DFT results

Ni₇O₈ (space group #65) by r2SCAN+U -> ρ 6.29 g/cm³, energy relative to competing phases 51 meV/atom